{"compound": "ZnAl6SiP8", "space_group": "P3m1, #156", "method": "r2SCAN meta-GGA", "net spin moment [Bohr magnetons per atom]": 0.00}
{"compound": "Ta6RhTe", "space_group": "Cmcm, #63", "method": "DFT (PBEsol)", "net spin moment [Bohr magnetons per atom]": 0.00}
{"compound": "KBa3Sr2Mn6O18", "space_group": "P6_3/mcm, #193", "method": "r2SCAN meta-GGA", "net spin moment [Bohr magnetons per atom]": 0.00}
{"compound": "Ca9Ge2S8", "space_group": "P2, #3", "method": "r2SCAN meta-GGA", "net spin moment [Bohr magnetons per atom]": 0.00}